Computed values

Within perturbation theory (r2SCAN), LiGa6Si [Cmce] (temperature: 900, bands: hse06, carriers: holes, doping: 19) is found to have a clamped-ion permittivity ε<sub>∞</sub> used for AMSET transport calculations of 18.6.

Within r2SCAN+rVV10, Zn<sub>2</sub>AuInSn<sub>2</sub>Te<sub>8</sub> [P222] is found to have a r2SCAN-BTE κ<sub>l</sub> ∥ a at 300 K of 1.18 W/(m·K), a κ<sub>L</sub> along b at 300 K (r2SCAN, phonon BTE) of 1.05 W/(m·K), a κ<sub>L</sub>,c(300 K) from DFT (r2SCAN) + phonon BTE of 0.97 W/(m·K), a Λ at κ<sub>cum</sub>/κ<sub>L</sub> = 0.5 (r2SCAN phonon BTE, 300 K) of 24.6 nm, an isotopically pure average lattice thermal conductivity at 300 K (r2SCAN, BTE) of 1.08 W/(m·K) and a four-phonon scattering rate of heat-carrying phonons normalized to their total rate at 300 K (Boltzmann equation, r2SCAN functional) of 19.0 %.

Within DFT (r2SCAN), CaLaO2 [I41/amd] is found to have a volume per atom of 15.7 Å3/atom.

corundum-type In<sub>2</sub>S<sub>3</sub> was studied in phonons at Γ and the response to a field (r2SCAN), where its ε<sub>static</sub> as supplied to AMSET equals 18.8 and its effective polar phonon frequency in energy units equals 35 meV.

Within r2SCAN+rVV10, In<sub>4</sub>As<sub>3</sub>Te [I-42m] is found to have a bulk modulus of 46 GPa.

Zn<sub>4</sub>Ta<sub>2</sub>O<sub>9</sub> [P-3c1] was studied in r2SCANh, where its static dielectric constant equals 19.0.

LiTaI<sub>6</sub> [R-3] (temperature: 900, bands: hse06, carriers: holes, doping: 19) was studied in AMSET without the carriers' screening of phonons (r2SCAN's bands fitted to HSE06's, with spin-orbit coupling), where its AMSET-calculated hole mobility μ<sub>h</sub> at 900 K equals 4 cm²/(V s), its AMSET hole mobility along the second-best axis at 900 K equals 3 cm²/(V s), its polar optical phonon (POP) fraction of intrinsic hole scattering at 900 K equals 97 %, its intrinsic hole–polar-phonon scattering rate at 900 K equals 518.0 per ps, its hole drift mobility μ computed using AMSET at a carrier density of 10¹⁹ cm⁻³ and 900 K equals 4 cm²/(V s) and its σ (p = 10¹⁹ cm⁻³, 900 K, AMSET) equals 7 S/cm.

Within optB86b-vdW, Pb<sub>2</sub>SiAs [P-3m1] is found to have a ρ<sub>calc</sub> of 7.90 g cm⁻³, a decomposition energy ΔE<sub>d</sub> (compound minus competing phases) of 69 meV/atom and a DOS at E<sub>F</sub> of 0.55 per eV per atom.

HgCd2BeTe4 [P-4m2] was studied in r2SCAN+rVV10, where its bulk modulus equals 46 GPa.

Within DFT (r2SCAN), OF2 [Aea2] is found to have a volume per atom of 15.8 Å3/atom.

CdZn<sub>2</sub>O<sub>3</sub> (100) [Imm2] was studied in DFT (r2SCAN), where its ionization potential equals 5.83 eV.

MgMnS<sub>2</sub> [Pmn2<sub>1</sub>] was studied in r2SCAN+rVV10, where its maximum local magnetic moment equals 4.15 Bohr magnetons, its μ_0M_s equals 0.00 T and its energetic preference for ferromagnetism over the lowest-lying alternative ordering equals -98 meV per magnetic atom.

Within r2SCAN+U, CuAuO<sub>2</sub> (010) [P2<sub>1</sub>/c] is found to have a surface formation energy of 1.10 J m⁻².

CoSc3O6 [R-3] (temperature: 300) was studied in DFT (r2SCAN), where its LTC in the direction of easiest heat flow at 300 K from the phonon Boltzmann equation at the r2SCAN level equals 20.84 W/(m·K), its isotopically pure average lattice thermal conductivity at 300 K (r2SCAN, BTE) equals 19.97 W/(m·K), its four-phonon scattering rate of heat-carrying phonons normalized to their total rate at 300 K (Boltzmann equation, r2SCAN functional) equals 2.3 %, its Λ at κ<sub>cum</sub>/κ<sub>L</sub> = 0.5 (r2SCAN phonon BTE, 300 K) equals 75.2 nm, its r2SCAN-BTE κ<sub>l</sub> ∥ a at 300 K equals 20.84 W/(m·K) and its κ<sub>L</sub> along b at 300 K (r2SCAN, phonon BTE) equals 20.84 W/(m·K).

tetragonal LiYF<sub>4</sub> was studied in an optimally tuned hybrid (PBE-based), where its optimally tuned α<sub>SR</sub> equals 44.8 % and its spread of the Wannier function used for tuning equals 0.59 Å².

Within hybrid DFT (HSE06), Cs<sub>2</sub>WOF<sub>6</sub> [Cm] is found to have a volume per atom of 20.2 Å3/atom.